Simulation summary

MoP [P-6m2], Ga on P's site, rich limits set by the pure elements or spontaneous vacancies, ignoring other compounds by PBEsol on r2SCAN geometries (remark: not checked against measurements) -> solution energy (Mo-rich, Ga from bulk Ga) 0.07 eV, solution energy (P-rich, Ga from bulk Ga) 1.59 eV
NbSi2 [P6222], Fe on Si's site, rich limits set by the pure elements or spontaneous vacancies, ignoring other compounds by optB86b-vdW on r2SCAN geometries (remark: not checked against measurements) -> solution energy (Nb-rich, Fe from bulk Fe) 0.73 eV, solution energy (Si-rich, Fe from bulk Fe) 1.53 eV
Ni$_2$Al$_3$ [P$\bar{3}$m1], Ta atom occupying a Ni lattice site (TaNi) by RPBE on r2SCAN geometries (remark: not checked against measurements; may not be converged with the cell's size) -> solution energy (against bulk Ta and bulk Ni) 3.71 eV
ditungsten nitride [I4$_1$/amd], Sc atom occupying a W lattice site (ScW) by optB86b-vdW on r2SCAN geometries (remark: not checked against measurements; the host's order may not be its lowest) -> solution energy (against bulk Sc and bulk W) -2.68 eV
interstitially incorporated Si in amorphous W$_{50}$Si$_{20}$N$_{30}$, initial guess: largest voids, structure relaxed, mean across sites by RPBE on r2SCAN geometries (remark: not checked against measurements; a learned potential made the glass; the glass settled further at some sites) -> solution energy (against bulk Si) 0.66 eV
a-LaAlO$_3$, one H2O molecule, site of lowest insertion energy in one supercell, nearest atom of the unperturbed glass 2.26 Å from its center, tightest contact H–O 1.44 Å by r2SCAN on r2SCAN+rVV10 geometries (remark: not checked against measurements; a learned potential made the glass; for the intact gas, which may also react with the glass; a lower site may be missing) -> solution energy (from the free gas, negative if bound) -0.44 eV
titanium diboride [P6/mmm], N bound to the Ti vacancy, Ti vacancy creation plus N insertion beside 2 B, chemical potentials set by N$_2$ gas and pure titanium by r2SCAN+rVV10 on rescaled r2SCAN geometries (remark: not checked against measurements) -> solution energy (without zero-point energy) 7.97 eV, solution energy (with zero-point energy from r2SCAN) 7.99 eV
TiSi [Pnma], interstitial Ir by optB86b-vdW on r2SCAN geometries (remark: not checked against measurements) -> solution energy (against bulk Ir) 3.10 eV